Hf2Ta4Rh7Sb7 (space group P1), (310) surface / r²SCAN (remark: may be polar) / surface formation energy: 1.77 J/m²
Cu2 Mo1 Pd1 Te4 (space group P-42m), (100)-oriented surface / r²SCAN / surface formation energy: 0.44 J/m²
In3 S2 Se1 (space group Cmcm) / r2SCAN+rVV10 / rigidity modulus: 16 GPa / modulus of elasticity in tension: 41 GPa
Nb1 O5 Sb1 (space group Cc) / r²SCAN / E_f: -2.17 eV/atom
AgPdO3 (space group Cmmm) / r2SCANh / ρ: 7.50 g/cm^3 / E_hull (compound itself excluded from the hull): 71 meV/atom
Bi2 F13 In3 O1 (space group P-1) / r2SCAN+rVV10 / net magnetic moment μ: 0.00 μ_B/atom
(H3O)2(N2O4)(NO3)2 (space group P-1), element: N / r2SCAN, initial state alone / site-averaged N 1s BE (initial-state approximation): 401.24 eV / range of initial-state N 1s binding energies across sites: 0.97 eV
I2 La1 O2 Sm1 (space group P4mm) / r2SCAN+rVV10 / stabilisation energy of the self-trapped hole relative to the delocalised hole: 0.22 eV / self-trapped hole level depth: 1.22 eV
Ag1 Lu1 Se2 (space group Pnma) / HSE / volume: 24.8 Å³/atom
Al17 Na1 Te32 Zn6 (space group P-4) / HSE / net magnetic moment μ: 0.00 μ_B/atom
BeGa2Si2O8 (space group I41/acd) / r²SCAN / optical dielectric constant calculated with r2SCAN: 3.27
Sr2Y3Pd9P7 (space group P-6) / r2SCAN+rVV10 / theoretical energy gap: 0.00 eV
ScAlO3 (space group P63/mmc) / r²SCAN / ρ: 3.85 g/cm^3 / E_hull (compound itself excluded from the hull): 24 meV/atom / cohesive energy (E_coh): 6.79 eV/atom; vs measured: ScAlO3 (perovskite, Pnma): density = 4.28 g/cm³
Cs2 F5 O2 Ta1 (space group P1) / r2SCAN+rVV10 / E_f: -3.00 eV/atom
Lu15 O48 Sb1 U1 W7 (space group P1) / r2SCANh / theoretical energy gap: 2.44 eV
chalcopyrite CuGaSe2, (110)-oriented surface / r²SCAN / surface formation energy: 0.42 J/m²
TiWPd6 (space group P4/mmm) / r²SCAN / ρ: 12.21 g/cm^3 / E_hull (compound itself excluded from the hull): 62 meV/atom / cohesive energy (E_coh): 4.98 eV/atom / density of states at the Fermi energy: 0.48 per eV per atom
Ba1 Cu2 S4 Zr1 (space group P2221) / r2SCAN+rVV10 / theoretical energy gap: 1.78 eV
As1 Ba6 Mo5 O24 (space group P-1) / r²SCAN / rigidity modulus: 25 GPa / modulus of elasticity in tension: 65 GPa
In12 P1 Sn10 Te23 Y2 (space group Imm2), (011)-oriented surface / r2SCAN+rVV10 / surface formation energy: 0.39 J/m²
Ag5 Al5 Be1 Ca1 Te12 (space group C2) / HSEsol / volume: 29.9 Å³/atom
Cu2 Te4 W1 (space group I-42m) / r2SCAN+rVV10 / rigidity modulus: 18 GPa / modulus of elasticity in tension: 44 GPa
V2SiO4 (space group Fd-3m) / HSE / theoretical energy gap: 3.08 eV
Hf3 Lu2 (space group P21/m), (010)-oriented surface / r²SCAN / surface formation energy: 1.62 J/m²